Computed values

formation of adsorbed CH4 from Ti(CH3)* and H*, leaving Ti*, on Si/Ti-terminated Ti5Si3(0001); rev-vdW-DF2 (remark: the program warned about an electronic state; the saddle is only one stage's, and another may be higher; DFT didn't follow the whole path); transition-state Ti–C bond length for the bond being broken: 2.12 Å; C-H separation at the saddle point for the nascent bond: 1.53 Å; imaginary frequency of the transition state (magnitude, rigid slab): 1025 cm⁻¹; net Bader charge of the adsorbate at the transition state: 0.65 e; zero-point energy correction to the forward activation energy: -0.02 eV